formula  theory  remark  result
isolated Cu atom adsorbed on Ta(110) covered by two pseudomorphic Ti overlayers  transition-state theory on PBEsol  not checked against measurements; the added element's arrangement is assumed  rate per path of hopping in the easiest direction (25 °C) 1.3e+08 s⁻¹; rate per path of hopping in the easiest direction (100 °C) 8.6e+08 s⁻¹
individual Ga atom on the (110) surface of Cu  transition-state theory on RPBE with r2SCAN+rVV10's prefactor  the same calculation in r2SCAN+rVV10 missed its lab check on barriers  rate per path of hopping in the easiest direction (25 °C) 8.1e+08 s⁻¹; rate per path of hopping in the easiest direction (100 °C) 4e+09 s⁻¹; rate per path of hopping in the easiest direction (250 °C) 2.5e+10 s⁻¹; rate per path of hopping in the easiest direction (400 °C) 6.7e+10 s⁻¹